DFT results

MnNi₄Ge, (100)-oriented film, roughly 11 angstroms thick, using the ordered phase's crystallographic axes, outermost nickel atoms replaced by iron by DFT (r2SCAN) => magnetic moment 1.38 Bohr magnetons per atom
SnTaVS₆ in Cm, No. 8 by r²SCAN+D3(BJ) => magnetic moment 0.22 Bohr magnetons per atom
(100) FeNi₅Ga₂ surface in I4/mmm, No. 139, d_slab = 5.5 Å by DFT-PBEsol => magnetic moment 0.56 Bohr magnetons per atom
(001) VNbO₄ surface in P2/c, No. 13, d_slab = 10.0 Å by v2-sregTM => magnetic moment 0.33 Bohr magnetons per atom
SrPdMnGe₂ in I4̄m2, No. 119 by DFT (r2SCAN) => magnetic moment 0.70 Bohr magnetons per atom
(110) VCrFe₂ surface in F4̄3m, No. 216, d_slab = 8.0 Å by DFT (r2SCAN) (remark: doubtful) => magnetic moment 1.05 Bohr magnetons per atom
(110) Ni₃Fe surface in P4/mmm, No. 123, d_slab = 3.5 Å by BEEF-vdW => magnetic moment 1.26 Bohr magnetons per atom
(110) FeCo₂Pt surface in P4mm, No. 99, d_slab = 7.4 Å by MVS => magnetic moment 1.81 Bohr magnetons per atom
Mg4HfZrFe2Rh8 in I4/mmm by DFT-PBEsol => magnetic moment 0.53 Bohr magnetons per atom
Ir3Co in Imm2, (100) surface, 6.7 Å film by HSE12s => magnetic moment 1.06 Bohr magnetons per atom
(010) nickel tungsten oxide surface in P2₁/c, No. 14, d_slab = 7.0 Å by DFT-PBEsol => magnetic moment 0.33 Bohr magnetons per atom
La₂CeIn₂ in Immm, No. 71 by DFT-PBEsol => magnetic moment 0.15 Bohr magnetons per atom
Sr₂Mn₂SnO₈ in C2/m, No. 12 by DFT-PBEsol => magnetic moment 0.46 Bohr magnetons per atom
(100) V₃Co₇ surface in C2/m, No. 12, d_slab = 12.4 Å by DFT-PBEsol (remark: doubtful) => magnetic moment 0.20 Bohr magnetons per atom
WV₃Se₈ in Cm, No. 8, nanosheet, 2-layer stack by r²SCAN+rVV10 => magnetic moment 0.23 Bohr magnetons per atom
PtCoNiCu₃ in Cm, No. 8 by MS0 => magnetic moment 0.51 Bohr magnetons per atom